Simulation summary

Within r2SCAN meta-GGA, an In atom (bonded to 5 O and 1 H; to 6 O without the defect; 2.44 Å from the defect) at an O vacancy holding one H (charge +1; as H on metal; the missing O was bonded to 3 In and 1 Zn; nearest metals In at 2.0 Å, In at 2.3 Å, In at 2.5 Å, Zn at 2.6 Å and Zn at 2.6 Å) in amorphous In-Zn mixed oxide with a molar In-to-Zn ratio of 1:1 (remark: not checked against measurements; a learned potential made the glass; without the cell's charged background, about 0.2 eV higher per unit of positive charge; with the core hole its sign may differ) is found to have an In 1s BE shift (initial state only) vs. mean In BE of the defect-free film of 0.52 eV and an initial-state In 1s core-level shift (CLS) from the same atom's binding energy in the pristine structure of 0.50 eV. An In atom (bonded to 5 O; 3.94 Å from the defect) at an O vacancy holding two H (charge 0; as one H on metal and a hydroxyl; the missing O was bonded to 3 In; nearest metals In at 2.0 Å, In at 2.1 Å, In at 2.3 Å, Zn at 3.0 Å and Zn at 3.2 Å) in amorphous InGaZnO4 was studied in r2SCAN meta-GGA (remark: not checked against measurements; a learned potential made the glass; it may ionize in a larger cell; includes a lasting rearrangement of the glass; with the core hole its sign may differ), where its In 1s BE shift (initial state only) vs. mean In BE of the defect-free film equals 0.56 eV and its initial-state In 1s core-level shift (CLS) from the same atom's binding energy in the pristine structure equals 0.07 eV.